{"formula": "substrate-free Hf0.5Zr0.5O2 film 6 cation layers thick, cut parallel to the (-111) plane of the monoclinic P21/c crystal", "case": "Hf and Zr in alternating planes, unpassivated surfaces, 2 Dy replacing Hf and 1 O vacancy per 44-Å² cell, dopants centrally placed", "xc": "PBEsol on r2SCAN+rVV10 geometries", "remark": "not checked against measurements", "E_sol per Dy (bixbyite Dy2O3 → monoclinic HfO2) [eV per Dy]": 0.656, "magnitude of the doping-induced change in the vacuum-level step [eV]": 0.12}